Simulation summary

compound  symmetry  system  theory  electronic DOS in a window of about ±0.4 eV centered on the Fermi energy [states/eV per atom]
Ge2 Pd1 Rh1 Sr1  P4/nmm, #129  neutral strontium monovacancy, simulation box of 30 atoms  vdW-DF3-opt2  0.467